clean (110) surface of molybdenum, surface Mo atom (bonded to H and 10 Mo, and to C and Ga of the adsorbate; 0.1 Å above the adsorbate-free surface's top heavy atom; one of 2 alike) beside intact adsorbed GaEt3, areal coverage of 0.89 per square nanometer by PBEsol ΔSCF on r²SCAN+rVV10 geometries (remark: its lab check passed, but had no case like this; at best metastable, as a reacted form is lower) => Mo 3d5/2 core-electron binding energy (CEBE) from EF on a scale anchored to one measured line 227.81 eV, Mo 3d5/2 chemical shift referenced to the substrate's own Mo 3d5/2 line -0.09 eV